Computed values

In-Ga-O in the amorphous phase (In:Ga at. ratio 1:2), Ga atom (neighbours O at 1.79, 1.80, 1.93 and 1.96 Å; nearest metal Ga at 3.05 Å; 2.15 Å from the defect) at an O vacancy (charge +2; the missing O was bonded to 1 In and 2 Ga; nearest metals In at 1.9 Å, Ga at 2.0 Å, Ga at 2.1 Å, In at 3.3 Å and In at 3.4 Å) by r2SCAN ΔSCF (remark: not checked against measurements; a learned potential made the glass; includes a lasting rearrangement of the glass; without the cell's charged background, about 0.2 eV higher per unit of positive charge) -> core-level Ga 2p binding-energy shift (relative to its element's mean in the defect-free film) 0.31 eV